Calculated properties

## K₃Ti₂F₉ (Cm)
r2SCAN+U results
maximum local moment m_max: 0.67 μB
net magnetization: 0.00 T
FM stabilisation energy against the most favourable competing order: -10 meV per magnetic atom